Computed values

Task: estimate the HSE03 result for tetragonal Y2Au2Sn in P4_2/mnm, #136.
Answer: calculated VBM–CBM gap 0.00 eV

Task: estimate the r²SCAN result for Nb8Mo6FeNi in Fmmm.
Answer: calculated VBM–CBM gap 0.00 eV

Task: estimate the r²SCAN result for tetragonal Cs5AuBr4 in I4/mmm, #139.
Answer: calculated VBM–CBM gap 3.09 eV

Task: estimate the HSE result for a (100) slab of tetragonal W2RuNi in I4/mmm, #139 (7.6-Å-thick slab).
Answer: calculated VBM–CBM gap 0.00 eV

Task: estimate the HSE result for Cd4SeSPo2 in I-4.
Answer: calculated VBM–CBM gap 0.67 eV

Q: What does r2SCAN+D3(BJ) give for a (100) slab of orthorhombic MgCd2O3 in Cmc2_1, #36 (15.8-Å-thick slab)?
A: The calculated VBM–CBM gap is 1.41 eV.

Task: estimate the r2SCAN+D3(BJ)-ATM result for the (001) surface of CaZnO2 in Pnma (16.0 Å film).
Answer: calculated VBM–CBM gap 1.91 eV

Task: estimate the HSE result for a (100) slab of tetragonal BeHg3S4 in I-42m, #121 (5.6-Å-thick slab).
Answer: calculated VBM–CBM gap 2.02 eV